Computed values

Crystal  Space group  System  Method  Remark  Result
the reaction Ta(C2H5)Cl4* → TaCl4* + C2H5* on Al-terminated Al3Ta(110)  -  -  RPBE//rev-vdW-DF2  this method puts whole depositions too far uphill; the program warned about an electronic state  surface reaction energy ΔE, each adsorbate in its own cell -0.93 eV
am-Ga2O3  -  O atom (bonded to 3 Ga; 2.59 Å from the defect) at interstitial H (charge -1; as H on metal; nearest metals Ga at 1.5 Å, Ga at 1.9 Å, Ga at 2.9 Å, Ga at 3.2 Å and Ga at 3.3 Å)  DFT-r2SCAN  such values missed their lab check; a learned potential made the glass; usually not the lowest form at this charge  NQCC C_Q for ¹⁷O 5.34 MHz; asymmetry parameter of the nuclear quadrupole interaction 0.51
(2×1) Si(100) with H on every dimer atom, one each  -  etch step (*Ge)2(*GeH)SiH + HCl(g) → (*Ge)(*GeH)SiHCl + *GeH (HCl breaking the Si-Ge back bond; Ge in place of three of the site's Si neighbours), 1.18 nm^2 surface supercell  r2SCAN+rVV10  -  ZPE correction to the adsorption energy before reaction 0.03 eV
regular Al-O bonding site near the all-amorphous interface of Al2O3 on In3GaZn2O8  -  2.8 Å into the amorphous Al2O3 from interface 2, total charge 0, reaction: Al-O + H2 → Al-H + H-O  r2SCAN+rVV10  one path at one site in one model; not checked against measurements  Ea (forward) 0.62 eV
cubic platinum (Pt)  Fm-3m  decohesion at a (111) layer of silicon atoms substituting for platinum, Si in the uncleaved crystal, Si areal density 3.72 nm⁻², i.e. 1 per 4 primitive 2D cells, uncharged cell, interlayer spacing 2.27 Å at the cut  DFT-r2SCAN  a lower, probably false magnetic state was set aside  q_Bader(Si) 1.60 e; nearest Si–Pt separation 2.367 angstrom; elongation along the sheet normal 0.06 angstrom
amorphous SiN:H network in which H makes up 20% of the atoms (Si44N62H26 cell)  -  reaction Si-H + CH3OH → Si-OCH3 + H2 of one molecule with one Si-H bond, for a single site chosen for its low-energy transition state, bond length 1.47 Å, the Si under attack bound to 1 H and 3 N and the departing H to 1 Si  rev-vdW-DF2 on r2SCAN+rVV10 geometries  barely checked against measurements; the glass is a bond-switching model; probably about 0.2 eV too low, to judge by coupled cluster on molecules  TS energy (relative to the isolated molecule and bare glass) 0.99 eV; ΔE‡ relative to the molecule's lowest minimum beside the bond 1.92 eV
a shorted capacitor of wurtzite GaN (0001) between Ir(111) electrodes  -  8 cation planes thick, fcc Ir strained to fit the film, abrupt single-domain model, planes counted from the interface that the polarization points away from  r2SCAN+rVV10  not checked against measurements  g(EF) for cation layer 7 0.019 per eV per cation; g(EF) for cation layer 8 0.048 per eV per cation
wurtzite gallium nitride  -  V(N)-V(Ga) pair, charge +3, spin 3/2, about Cs symmetry, nucleus: N with 4 Ga at 1.93 to 1.96 Å, 2.99 Å from the atom with the most spin, mean of 2 alike  r2SCAN on HSE06 geometries  a state with opposed spins is lower; the ground state is unsure  ¹⁴N nuclear quadrupole coupling constant 0.26 MHz; ∫(ρ↑ − ρ↓) dV over the atom's Voronoi cell 0.049 electrons